Simulation summary

According to r²SCAN, the (01-12) surface of CaHgO2 [R-3m] has an ionization energy of 5.43 eV.
At the r²SCAN level, the Pt2Hf3O10(401) surface [#12] shows an ionization energy of 6.50 eV.
According to r²SCAN, the (001) surface of LaYSb2Se6 [P21/c] has an ionization energy of 5.56 eV.
At the r²SCAN+U level, the Cs7Cu7O12(O2)2(110) surface [#12] shows an ionization energy of 4.07 eV.